Calculated properties

At the vdW-DF-C09 level, SnGeSeTe in R3m, #160 shows a calculated band gap Eg of 0.50 eV.
According to HSE06@PBE, a (010)-oriented surface of hafnium zirconate in Pc, #7 (film thickness 15.1 Å) has a calculated band gap Eg of 5.29 eV.
Measurements on bulk KCl (Fm-3m) find a band gap of 8.68 eV (from Wannier series limit, n=1 and 2 lines, optical exciton series). At the DFT-PBEsol level, a (001)-oriented surface of rock-salt muriate of potash (film thickness 12.4 Å) shows a calculated band gap Eg of 5.03 eV.
At the DFT-HSE06 level, a nanosheet of Pt6TeSe10S shows a calculated band gap Eg of 1.88 eV.
According to DFT-PBEsol, Li9Sb2As in Cmcm, #63 has a calculated band gap Eg of 0.46 eV.
At the HSE06@PBE level, a nanosheet of SnPtS4 in C2/m, #12 (1L nanosheet) shows a calculated band gap Eg of 2.06 eV.
At the HSE06@PBE level, CdZn3S3Te in Pmm2, #25 shows a calculated band gap Eg of 1.68 eV.
According to HSEsol, PbBiFeTiO6 in Imm2, #44 has a calculated band gap Eg of 2.51 eV.
At the DFT-PBEsol level, Li2Ga2Se3S in Cm shows a calculated band gap Eg of 0.00 eV.
At the WC level, ZnCd3S4 in P-43m, #215 shows a calculated band gap Eg of 1.41 eV.
At the DFT-PBEsol level, a nanosheet of MoWS4 shows a calculated band gap Eg of 1.82 eV.
At the DFT-PBEsol level, a (0001) film of Fe3Ni2 (about 8 Å thick ({111} on the underlying cubic axes), with W for the outermost Fe) shows a calculated band gap Eg of 0.00 eV.
Measurements on Al0.8Ga0.2Sb (alloy, F-43m) find a band gap of 1.49 eV (300 K, cast ingot, p-type 8.6e17 to 2.8e18 cm-3, optical). At the DFT-r2SCAN level, a (100)-oriented surface of GaAl4Sb5 in Imm2, #44 (film thickness 8.7 Å) shows a calculated band gap Eg of 0.99 eV.
According to DFT-PBEsol, a (11-20)-oriented surface of LaY2 in P-6m2, #187 (film thickness 5.4 Å) has a calculated band gap Eg of 0.00 eV.
According to PBE+D3(BJ), Sb2Se2Te in R-3m (remark: doubtful: the gap is so narrow that the bands may be crossed or inverted) has a calculated band gap Eg of 0.14 eV.
Experimentally, Gd (P63/mmc) has a band gap of 0 eV (α, a metal, no gap). According to WC, hcp Gd in P63/mmc has a calculated band gap Eg of 0.00 eV.